First-principles data

Calculations on the (001) surface of CsPa3O2N4 (P4/mmm) with r2SCAN+rVV10 (remark: may be polar) yield a specific surface energy of 1.14 J/m^2. With r2SCAN+rVV10, we obtain for an orthorhombic thallium difluorophosphate(010) slab (Cmcm) a specific surface energy of 0.17 J/m^2.